First-principles data

Crystal  Symmetry  Case  Method  Remark  Result
monoclinic Ga$_{2}$O$_{3}$  -  complex formed by beryllium substituting for gallium and calcium substituting for gallium, charge -1, spin 1/2, on the Ga site with 4 O at a mean 1.84 Å and the Ga site with 6 O at a mean 2.00 Å, about C1 symmetry, nucleus: Ga with 4 O at 1.84 to 1.87 Å, 2.92 Å from the atom with the most spin  hybrid DFT (HSE06)  the isotropic part lacks core polarization  ⁶⁹Ga isotropic hyperfine coupling -13.8 MHz; axial hyperfine coupling constant b of ⁶⁹Ga (with A∥ = a + 2b) 0.62 MHz
bare wurtzite ZnO(10-10)  -  reaction H2O → OH* + H* (dissociative adsorption), in-plane supercell area of 1.34 nm²  r2SCAN+rVV10  -  top of the slab's occupied states referenced to vacuum before the step -5.91 eV; energy of the slab's lowest unoccupied state relative to the vacuum level before reaction -4.68 eV; outward dipole moment of the cell at the transition state relative to the unreacted surface 0.07 e Å
Si$_{3}$N$_{4}$ with an overlayer of SiO$_{2}$  -  N atom (bonded to 2 Si at 1.67 to 1.73 Å and 1 Al at 1.85 Å; bonded to the added Al; 2.9 Å into the amorphous Si3N4 from the interface) at a Si dangling bond (backed by three N) with Al in place of the Si (charge -3; spin moment 1 μB; 2.1 Å into the amorphous Si3N4 from the interface) in a stack  PBEsol ΔSCF on HSE06 geometries  atoms' shifts narrowly missed their lab check; one small model of the interface  initial-state component of the N 1s CLS vs. the same atom in the defect-free cell -2.42 eV; N 1s chemical shift due to final-state effects, relative to the same atom in the defect-free system -0.15 eV
SiHCl$_{2}$OH + H$_{2}$O → SiCl$_{2}$(OH)$_{2}$ + H$_{2}$ (gas-phase protonolysis)  -  -  PW6B95-D3(BJ)//ωB97X-D3(BJ)  -  heat of reaction ΔH at 298 K -98.5 kJ/mol
aqueous conversion of [Y(C3H3O4)(H2O)7]²⁺ (square antiprismatic, singlet, ligand bound by 1 carboxyl O, protonated at carboxyl O) to [Y(C3H3O4)(H2O)8]²⁺ (tricapped trigonal prismatic, singlet, ligand bound by 1 carboxyl O, protonated at carboxyl O)  -  balanced by liquid water; ligand, in any protonation state: malonate  r2SCAN-D4/SMD//B3LYP-D4 with no outer waters  not checked against measurements  standard ΔG at 25 °C 18.6 kJ/mol
pristine CoSi$_{2}$(111) terminated by a complete Si–Co–Si triple layer  -  O atom (bonded to C, and to Si of the surface) of intact adsorbed Co2(CO)8, surface concentration Γ = 0.91 nm⁻²  r2SCAN+rVV10  at best metastable, as a reacted form is lower  O–C bond length 1.31 Å; length of the O-Si bond to the substrate 1.78 Å; height z (z = 0 at the top heavy atom of the adsorbate-free surface) 1.6 Å
solid Ga2(C8H5F3NO)2(OtBu)4 (C8H5F3NO has SMILES [O-]C(=Cc1ccccn1)C(F)(F)F)  -  molecular solid, P21/c, 4 f.u. per primitive cell, assumed isostructural with the aluminum analogue  PBE0-D4//rev-vdW-DF2  the same calculation in rev-vdW-DF2 missed its lab check on differences between like compounds  E$_{sub}$ (no ZPE or thermal corrections) 142.4 kJ/mol; Δ$_{sub}$H at 298 K (approximated by static Δ$_{sub}$E − 2RT) 137.4 kJ/mol; D4 term of the sublimation energy excluding zero-point and thermal effects 157.8 kJ/mol
Si(110) slab with the remaining surface sites capped by H atoms  -  reaction GeCl3* + H* → GeCl2* + HCl(g) (elimination from an adsorbed fragment; the group's Cl leaves with the other site's H, and its Ge atom bonds to that site) at two bonded surface atoms (Ge-GeCl3 and Ge-H), in-plane supercell area of 1.25 nm²  HSE06-D3(BJ)//r2SCAN+rVV10 with a ωB97M-V cluster correction  not checked against measurements; the saddle may be that of another motion  barrier height ΔE‡ 2.19 eV; back-reaction barrier from the surface-bound products 0.18 eV; overall barrier for reaction and desorption, taken as the largest uphill energy difference from any earlier to any later state 2.24 eV
wurtzite-phase Al$_{0.67}$Sc$_{0.33}$N(0001) layer between two rhodium (111) contacts held at the same potential  -  8 cation planes thick, ordered alloy with zigzag chains of the rarer cation, fcc Rh strained to fit the film, abrupt single-domain model, polarized from bottom to top, with one N moved from the film's outermost layer into the electrode at the top interface, one per 83 Å², neutral cell  PBEsol with a finer k-mesh on r2SCAN+rVV10 geometries  not checked against measurements  E(N moved into electrode) − E(N on its original site) 2.22 eV
pristine Pt(111)  -  ordered monolayer of the carboxylic acid C7H6O2 (R-COOH → RCOO* + ½ H2, R = phenyl), surface density 4.28 molecules per nm², 2 in each cell  BEEF-vdW on rev-vdW-DF2 geometries  not checked against measurements  ΔE$_{rxn}$ per molecule (vs uncoated surface + gas, negative if favourable) -0.15 eV; substrate workfunction (WF) before SAM deposition 5.92 eV
amorphous Ga-Zn-O with Ga:Zn = 2:1  -  Ga atom (with a share of the trapped electrons; neighbours O at 1.86, 1.87 and 1.92 Å; nearest metal Ga at 2.43 Å; 1.75 Å from the defect) at an O vacancy (charge 0; the missing O was bonded to 2 Ga and 1 Zn; nearest metals Ga at 1.4 Å, Ga at 1.7 Å, Zn at 2.3 Å, Ga at 3.1 Å and Ga at 3.1 Å)  DFT (r2SCAN)  not checked against measurements; a learned potential made the glass; with the core hole its sign may differ  initial-state chemical shift of the Ga 1s binding energy from its mean in the defect-free film -0.19 eV; initial-state contribution to the Ga 1s binding energy shift, referenced to the same atom with no defect present 0.14 eV
V$_{2}$AlC  P6$_{3}$/mmc  interstitial chlorine, in equilibrium with HCl and H$_{2}$ at 1 bar each, compound phases excluded  r2SCAN+rVV10 on rescaled r2SCAN geometries  not checked against measurements  log₁₀ c$_{eq}$ (dissolved Cl atoms per host atom, T = 100 °C) -60.8; log₁₀ c$_{eq}$ (dissolved Cl atoms per host atom, T = 400 °C) -36.3; log₁₀ c$_{eq}$ (dissolved Cl atoms per host atom, T = 800 °C) -24.9